{"formula": "Ra2P2O7", "sg": "Pnma", "xc": "r2SCAN meta-GGA", "net magnetic moment [μB/atom]": 0.00}